We ran GGA-PBEsol on the (110) facet of V$_5$Se$_4$ [I4/m] (19.5 Å thick) and found that its density of states N(E) averaged over approximately E$_F$ ± 0.2 eV is 0.840 states/eV per atom.
We ran DFT-LDA on the (11$\bar{2}$0) facet of ordered YTe$_{0.5}$S$_{0.5}$ [P6$_3$/mmc] (4.0 Å thick) and found that its density of states N(E) averaged over approximately E$_F$ ± 0.2 eV is 0.781 states/eV per atom.
We ran rev-vdW-DF2 on a two-dimensional (2D) nanosheet of TcAg$_2$I$_6$ [R$\bar{3}$] (2-layer stack) (remark: doubtful: the average over energy may be far from the value at the Fermi level itself, and can even change the other way) and found that its density of states N(E) averaged over approximately E$_F$ ± 0.2 eV is 1.014 states/eV per atom.
We ran GGA-PBEsol on the (001) surface of NiPt [I41/amd] (7.6 Å film) and found that its density of states N(E) averaged over approximately E$_F$ ± 0.2 eV is 1.700 states/eV per atom, its spin polarization near the Fermi level is -42.22 %, its largest on-site spin moment is 0.772 Bohr magnetons, its magnetocrystalline anisotropy energy (positive for an easy axis) is -1.618 meV atom⁻¹, its MAE per unit area of the film (positive for easy axis) is -15.25 mJ/m² and its element-resolved orbital moment for the most magnetic element is 0.023 Bohr magnetons.
When the (110) surface of MnAgZn [P4/nmm] (5.9 Å film) is calculated with GGA-PBEsol, the density of states N(E) averaged over approximately E$_F$ ± 0.2 eV is 0.581 states/eV per atom.
When the (001) facet of AgS$_2$ [Pa$\bar{3}$] (15.3 Å thick) is calculated with r2SCAN meta-GGA, the density of states N(E) averaged over approximately E$_F$ ± 0.2 eV is 0.483 states/eV per atom.
When Al$_2$Pd$_5$La [I4/mmm] is calculated with HSE06 hybrid DFT, the density of states N(E) averaged over approximately E$_F$ ± 0.2 eV is 0.242 states/eV per atom.
We ran GGA-PBEsol on the (10$\bar{1}$1) facet of BiSc$_6$O$_{12}$ [R$\bar{3}$] (11.9 Å thick) and found that its density of states N(E) averaged over approximately E$_F$ ± 0.2 eV is 0.486 states/eV per atom.